Simulation summary

crystal & case & theory & remark & initial-state Zn 1s core-level binding energy shift relative to the Zn average in the defect-free film [eV] & change in the atom's initial-state Zn 1s binding energy on introducing the defect [eV] \\
\hline
non-crystalline InGaZnO$_{4}$ & Zn atom (bonded to 5 O; 3.31 Å from the defect) at an O vacancy (charge +2; the missing O was bonded to 1 In, 1 Ga and 1 Zn; nearest metals Zn at 2.0 Å, Ga at 2.3 Å, In at 2.5 Å, Ga at 3.1 Å and Ga at 3.3 Å) & r2SCAN meta-GGA & not checked against measurements; a learned potential made the glass; without the cell's charged background, about 0.2 eV higher per unit of positive charge; with the core hole its sign may differ & 0.17 & 0.13 \\